DFT results

crystal & symmetry & theory & result \\
\hline
TaLa$_2$NaS$_3$O$_3$ & Pc & r²SCAN & average distance from O to the nearest atom 1.975 Å; average distance from S to the nearest atom 2.477 Å \\
LiH3SO & C2/m & HSE06+D3 & average distance from O to the nearest atom 0.963 Å; average distance from S to the nearest atom 1.392 Å \\
Cs$_2$P$_2$SO$_5$ & Imm2 & HSE & average distance from O to the nearest atom 1.516 Å \\